Calculated properties

Formula; Space group; Functional; Remark; Alloy formation enthalpy from the R-3 parent compounds Zn2SiO4 and Zn2GeO4 [meV/atom]
Zn6SiGe2O12; P1, triclinic; WC; doubtful: it includes the strain energy of another functional's geometry; 3.142